First-principles data

Task: estimate the HSE result for α-LiBi (r2SCAN lattice parameters and atomic positions).
Answer: ballistic conductance per unit area across the (001) plane 0.423 ×10¹⁵ S/m², ballistic conductance per unit area across the (100) plane 0.756 ×10¹⁵ S/m², ballistic conductance per unit area across the (110) plane 0.853 ×10¹⁵ S/m², ballistic conductance per unit area across the (101) plane 0.698 ×10¹⁵ S/m² and ballistic conductance per unit area across the (111) plane 0.820 ×10¹⁵ S/m²